adsorbate-free Mo (110) facet, Br atom (in Br4Ti; bonded to Ti, and to Mo of the surface; one of 2 alike) of reacted TiBr4 (split into Br2Ti (on Mo) and 2 × Br (on Mo)), coverage 0.89 × 10¹⁴ cm⁻² | r2SCAN ΔSCF on r2SCAN+rVV10 geometries (remark: not checked against measurements; other products may be lower) | Br 3d5/2 binding energy shift relative to Br bonded to Ti in gas-phase TiBr4 (work function of the adsorbate-free surface added) -2.06 eV | Br 3d5/2 BE shift, initial-state part (adsorbate-free surface WF added, reference: Br bonded to Ti in gas-phase TiBr4) 0.11 eV | Br 3d5/2 BE shift due to final-state effects, referenced to Br bound to Ti in TiBr4 vapor (WF of the adsorbate-free surface added to the BE) -2.17 eV